formula & symmetry & case & functional & remark & result \\
\hline
alpha-Al2O3 & R-3c & Sn substituting for Al, charge 0, spin 1/2, about C3 symmetry, nucleus: O with 3 Al at 1.85 to 1.97 Å and 1 Sn at 2.21 Å, 2.21 Å from the atom with the most spin, mean of 3 alike & DD-PBE0 on HSE06 geometries & this charge is never the stable one & ¹⁷O isotropic hyperfine coupling constant -31.1 MHz; oxygen-17 anisotropic hyperfine constant b, defined by A∥ = a + 2b -5.37 MHz; ¹⁷O CQ 2.27 MHz; spin density integrated over the atom's Voronoi cell 0.033 electrons \\
alpha-quartz SiO2 & - & defect pair of a missing Si atom and a missing O atom, charge +1, spin 1/2, about C1 symmetry, nucleus: O with 2 Si at 1.71 to 1.72 Å, part of the defect, 2.93 Å from the atom with the most spin & HSE & this charge is never the stable one & ¹⁷O isotropic hyperfine coupling constant -0.86 MHz; oxygen-17 anisotropic hyperfine constant b, defined by A∥ = a + 2b -1.16 MHz; ¹⁷O CQ -7.97 MHz; EFG asymmetry parameter η 0.11; spin density integrated over the atom's Voronoi cell 0.005 electrons; local p-channel spin population (PAW-sphere projection) 0.004 electrons \\
monoclinic HfO2 & P21/c & interstitial Ni, charge -1, spin 1/2, about C1 symmetry, nucleus: O with 1 Ni at 1.99 Å and 3 Hf at 2.12 to 2.16 Å, 1.99 Å from the atom with the most spin & HSE & this charge is never the stable one & ¹⁷O isotropic hyperfine coupling constant -3.67 MHz; oxygen-17 anisotropic hyperfine constant b, defined by A∥ = a + 2b -1.77 MHz; ¹⁷O CQ -1.85 MHz; EFG asymmetry parameter η 0.73; spin density integrated over the atom's Voronoi cell 0.006 electrons; local p-channel spin population (PAW-sphere projection) 0.006 electrons \\